Simulation summary

We ran DFT-HSE06 on fluorine incorporated on the sulfur sublattice in stannite Cu2CdSnS4 (No. 121) and found that its (+/−) charge transition level above the VBM is 0.93 eV and its (+/−) charge transition level below the CBM is 0.28 eV.

When R-3m GeSb2Te4(0001) on Fm-3m LaP(100) is calculated with r2SCAN+rVV10 with HSE06 band edges (remark: this method missed its lab check), the valence band offset of GeSb2Te4 with respect to LaP is -0.09 eV and the conduction band offset of GeSb2Te4 with respect to LaP is -0.04 eV.

When HfNi4P2 (P42/mnm) is calculated with DFT-r2SCAN, the lowest plasmon excitation energy is 20.62 eV.

We ran DFT-r2SCAN on La3PtCu (No. 12) and found that its Pt-site Vzz is -23.8 ×10²¹ V/m² and its (Vxx − Vyy)/Vzz at the Pt site is 0.42.

We ran r2SCAN + SOC on Zr3Mn2Ag (No. 123) and found that its magnetocrystalline anisotropy constant is 0.34 MJ/m³, its magnetocrystalline energy is 0.12 meV per magnetic atom, its anisotropy field is 1.7 T, its magnetic hardness parameter √(K/(μ₀M_s²)) is 1.31 and its upper bound on (BH)_max is 49 kJ/m³.

When Ca2Pt4AgSn3 (No. 115) is calculated with DFT-r2SCAN, the Ag-site Vzz is -0.19 ×10²¹ V/m².

When interstitial Lu in RbLuO2 (R-3m) (in the growth that favours it most) is calculated with r2SCAN with HSE06 band edges (remark: further charges may be stable), the defect formation energy at mid-gap is 5.27 eV.

We ran DFT-r2SCAN on Sr2AuSi2 (C2/m) and found that its Au-site Vzz is 48.5 ×10²¹ V/m², its (Vxx − Vyy)/Vzz at the Au site is 0.04, its magnitude of CQ(Au) is 641 MHz and its Au NQR frequency ν_NQR (highest line) is 321 MHz.

When LaFe2B6 (No. 71) is calculated with r2SCAN + SOC, the iron orbital moment m_orb for the [0 1 −0.42] spin direction is 0.027 μB and the Fe orbital magnetic moment (spin quantization axis along a) is 0.034 μB.

We ran r2SCAN+rVV10 on MgMoTeO6 (No. 18) and found that its √⟨u_a²⟩ of Te at 298 K is 0.072 Å, its root-mean-square displacement of tellurium atoms along b at 298 K is 0.071 Å, its rms thermal displacement of Te atoms parallel to c at 298 K is 0.075 Å, its √⟨u_a²⟩ of O at 298 K is 0.100 Å, its root-mean-square displacement of oxygen atoms along b at 298 K is 0.099 Å and its rms thermal displacement of O atoms parallel to c at 298 K is 0.107 Å.

When P3Te2O12 (No. 148) is calculated with DFT-r2SCAN, the V/N is 13.8 Å3/atom.

When Ba8PdP2 (No. 12) is calculated with DFT-r2SCAN, the net magnetization is 0.00 μB per atom.

When TaSe2 (No. 166) is calculated with r2SCAN+rVV10, the fraction of daylight transmitted by a 10-nm-thick film is 60 %.

We ran r2SCAN+rVV10 with HSE06 band edges on thulium incorporated on the calcium sublattice in CaBr2·6H2O (No. 150) (remark: 4f levels left out) and found that its (+/−) charge transition level above the VBM is 3.42 eV and its (+/−) charge transition level below the CBM is 1.95 eV.

We ran DFT-r2SCAN on SnVSe2 (No. 194) and found that its max. magnon speed is 64 km/s.

We ran DFT-r2SCAN on gold-197 Mössbauer spectra of Na3Ca2AuO6 (No. 12) and found that its Au quadrupole splitting is -0.30 mm/s, its Au-site Vzz is -2.83 ×10²¹ V/m² and its (Vxx − Vyy)/Vzz at the Au site is 0.23.